crystal  symmetry  theory  remark  Ni₃Fe–Co₃Fe mixing energy (Pm-3m endmembers as reference) [meV per atom]
CoNi₂Fe  P4/mmm, tetragonal  LDA  doubtful: it includes the strain energy of another functional's geometry  -12.06